Computed values

According to r²SCAN, Au5MnY3 (R-3) (remark: metallic, and in good metals electrons carry most of the heat) has a K/G of 3.48, a compressional wave velocity of 3.47 km/s, a transverse elastic wave velocity v_t of 1.58 km/s, a mean sound velocity v_m of 1.78 km/s, a θ_Debye of 192 K and a κ_ph,min of 0.48 W/mK. At the r²SCAN+rVV10 level, tetraindium tritelluride (Pnnm) shows a K/G of 1.75, a compressional wave velocity of 2.95 km/s, a transverse elastic wave velocity v_t of 1.68 km/s, a mean sound velocity v_m of 1.87 km/s, a θ_Debye of 175 K and a κ_ph,min of 0.35 W/mK. According to r²SCAN, LaPtZr (P4/nmm) (remark: metallic, and in good metals electrons carry most of the heat) has a K/G of 3.59, a compressional wave velocity of 3.72 km/s, a transverse elastic wave velocity v_t of 1.67 km/s, a mean sound velocity v_m of 1.89 km/s, a θ_Debye of 190 K and a κ_ph,min of 0.45 W/mK. At the r²SCAN+rVV10 level, beta-thallium tellurite shows a K/G of 1.93, a compressional wave velocity of 2.31 km/s, a transverse elastic wave velocity v_t of 1.28 km/s, a mean sound velocity v_m of 1.43 km/s, a θ_Debye of 157 K and a κ_ph,min of 0.37 W/mK. According to r²SCAN, CaHfIr2Ta (I-4m2) (remark: metallic, and in good metals electrons carry most of the heat) has a K/G of 3.13, a compressional wave velocity of 4.15 km/s, a transverse elastic wave velocity v_t of 1.96 km/s, a mean sound velocity v_m of 2.21 km/s, a θ_Debye of 238 K and a κ_ph,min of 0.59 W/mK. According to r²SCAN, Au4Cu3Zn2 (C2/m) (remark: metallic, and in good metals electrons carry most of the heat) has a K/G of 3.96, a compressional wave velocity of 3.78 km/s, a transverse elastic wave velocity v_t of 1.64 km/s, a mean sound velocity v_m of 1.85 km/s, a θ_Debye of 225 K and a κ_ph,min of 0.66 W/mK. At the r²SCAN level, AgCaSb (Pnma) shows a K/G of 2.00, a compressional wave velocity of 3.96 km/s, a transverse elastic wave velocity v_t of 2.17 km/s, a mean sound velocity v_m of 2.42 km/s, a θ_Debye of 246 K and a κ_ph,min of 0.54 W/mK. At the r²SCAN level, B6CrTa2 (P6/mmm) (remark: metallic, and in good metals electrons carry most of the heat) shows a K/G of 1.30, a compressional wave velocity of 7.41 km/s, a transverse elastic wave velocity v_t of 4.56 km/s, a mean sound velocity v_m of 5.04 km/s, a θ_Debye of 728 K and a κ_ph,min of 2.2 W/mK. At the r²SCAN level, Pt3RuSc4 (I4/mmm) (remark: metallic, and in good metals electrons carry most of the heat) shows a K/G of 2.89, a compressional wave velocity of 4.62 km/s, a transverse elastic wave velocity v_t of 2.25 km/s, a mean sound velocity v_m of 2.53 km/s, a θ_Debye of 291 K and a κ_ph,min of 0.76 W/mK. According to r²SCAN, V2RuSi (Ama2) (remark: metallic, and in good metals electrons carry most of the heat) has a K/G of 1.81, a compressional wave velocity of 7.53 km/s, a transverse elastic wave velocity v_t of 4.25 km/s, a mean sound velocity v_m of 4.73 km/s, a θ_Debye of 603 K and a κ_ph,min of 1.6 W/mK. According to r²SCAN, ScZr4Ru (C2/m) (remark: metallic, and in good metals electrons carry most of the heat) has a K/G of 2.03, a compressional wave velocity of 5.01 km/s, a transverse elastic wave velocity v_t of 2.73 km/s, a mean sound velocity v_m of 3.05 km/s, a θ_Debye of 328 K and a κ_ph,min of 0.76 W/mK. According to r²SCAN, Hf6RhSe2 (P-62m) (remark: metallic, and in good metals electrons carry most of the heat) has a K/G of 2.07, a compressional wave velocity of 4.24 km/s, a transverse elastic wave velocity v_t of 2.30 km/s, a mean sound velocity v_m of 2.56 km/s, a θ_Debye of 285 K and a κ_ph,min of 0.68 W/mK. At the r²SCAN level, RuTaVW (F-43m) (remark: metallic, and in good metals electrons carry most of the heat) shows a K/G of 2.14, a compressional wave velocity of 5.49 km/s, a transverse elastic wave velocity v_t of 2.94 km/s, a mean sound velocity v_m of 3.29 km/s, a θ_Debye of 396 K and a κ_ph,min of 1.0 W/mK. According to r²SCAN, LaPd4Pt (Cmmm) (remark: metallic, and in good metals electrons carry most of the heat) has a K/G of 2.81, a compressional wave velocity of 4.41 km/s, a transverse elastic wave velocity v_t of 2.17 km/s, a mean sound velocity v_m of 2.43 km/s, a θ_Debye of 274 K and a κ_ph,min of 0.70 W/mK. According to r²SCAN, Al2AuSc (Cmcm) (remark: metallic, and in good metals electrons carry most of the heat) has a K/G of 1.85, a compressional wave velocity of 5.31 km/s, a transverse elastic wave velocity v_t of 2.98 km/s, a mean sound velocity v_m of 3.31 km/s, a θ_Debye of 378 K and a κ_ph,min of 0.92 W/mK. At the r²SCAN level, Mg3Rh3Sb (R-3m) (remark: metallic, and in good metals electrons carry most of the heat) shows a K/G of 2.14, a compressional wave velocity of 5.26 km/s, a transverse elastic wave velocity v_t of 2.82 km/s, a mean sound velocity v_m of 3.15 km/s, a θ_Debye of 365 K and a κ_ph,min of 0.92 W/mK. At the r²SCAN+rVV10 level, C7H11KO9S (P-1) shows a K/G of 2.53, a compressional wave velocity of 4.08 km/s, a transverse elastic wave velocity v_t of 2.07 km/s, a mean sound velocity v_m of 2.32 km/s, a θ_Debye of 325 K and a κ_ph,min of 1.0 W/mK. According to r²SCAN+U, Mn2NbNi3O24P6 (P1) has a K/G of 2.49, a compressional wave velocity of 6.75 km/s, a transverse elastic wave velocity v_t of 3.45 km/s, a mean sound velocity v_m of 3.87 km/s, a θ_Debye of 502 K and a κ_ph,min of 1.4 W/mK. According to r²SCAN, Ga3Ge2Sr3 (Cmcm) (remark: metallic, and in good metals electrons carry most of the heat) has a K/G of 1.40, a compressional wave velocity of 4.23 km/s, a transverse elastic wave velocity v_t of 2.56 km/s, a mean sound velocity v_m of 2.83 km/s, a θ_Debye of 284 K and a κ_ph,min of 0.59 W/mK. According to r²SCAN+rVV10, CuPRbS4 (I4/mcm) has a K/G of 2.30, a compressional wave velocity of 3.32 km/s, a transverse elastic wave velocity v_t of 1.74 km/s, a mean sound velocity v_m of 1.95 km/s, a θ_Debye of 190 K and a κ_ph,min of 0.41 W/mK. According to r²SCAN, Ga2Rh3Y (P6/mmm) (remark: metallic, and in good metals electrons carry most of the heat) has a K/G of 2.00, a compressional wave velocity of 5.54 km/s, a transverse elastic wave velocity v_t of 3.04 km/s, a mean sound velocity v_m of 3.38 km/s, a θ_Debye of 393 K and a κ_ph,min of 0.98 W/mK. According to r²SCAN, CaY2PdO6 (P21/c) has a K/G of 2.34, a compressional wave velocity of 6.44 km/s, a transverse elastic wave velocity v_t of 3.36 km/s, a mean sound velocity v_m of 3.76 km/s, a θ_Debye of 481 K and a κ_ph,min of 1.4 W/mK. At the r²SCAN+rVV10 level, CaBi2S4 (Cmcm) shows a K/G of 2.41, a compressional wave velocity of 4.25 km/s, a transverse elastic wave velocity v_t of 2.20 km/s, a mean sound velocity v_m of 2.46 km/s, a θ_Debye of 251 K and a κ_ph,min of 0.56 W/mK. According to r²SCAN, CoCrRuSi (F-43m) (remark: metallic, and in good metals electrons carry most of the heat) has a K/G of 2.78, a compressional wave velocity of 6.65 km/s, a transverse elastic wave velocity v_t of 3.28 km/s, a mean sound velocity v_m of 3.68 km/s, a θ_Debye of 480 K and a κ_ph,min of 1.4 W/mK.